Calculations on the Nb3Ti (110) surface (#225) (13.8-Å-thick slab) with DFT-r2SCAN yield a nearest-neighbor distance averaged over all atoms of 2.760 Å, a film thickness t from the outermost nuclear positions of 11.51 Å and a minimum nearest-neighbour distance of 2.686 Å.
Calculations on the (10-10) surface of MgIn2 (P-62m) (4.8 Å film) with DFT-r2SCAN yield a nearest-neighbor distance averaged over all atoms of 3.059 Å, a film thickness t from the outermost nuclear positions of 3.500 Å and a minimum nearest-neighbour distance of 3.027 Å.
With DFT-r2SCAN, we obtain for the (100) surface of Y4ZnGa3 (Imm2) (7.9 Å film) a nearest-neighbor distance averaged over all atoms of 2.790 Å, a film thickness t from the outermost nuclear positions of 6.289 Å and a minimum nearest-neighbour distance of 2.552 Å.
With DFT-r2SCAN, we obtain for the InTi5 (010) surface (#38) (4.4-Å-thick slab) a nearest-neighbor distance averaged over all atoms of 2.656 Å, a film thickness t from the outermost nuclear positions of 3.276 Å and a minimum nearest-neighbour distance of 2.410 Å.